First-principles data

Crystal & Method & Remark & Adatom adsorption energy, E_ads = E(slab+atom) − E(slab) − E(atom) [eV] \\
\hline
a single Rh adatom on Rh(111) with a quarter monolayer of N & RPBE & the same calculation in r2SCAN+rVV10 missed its lab check on metal adatoms; the added element's arrangement is assumed & -4.792 \\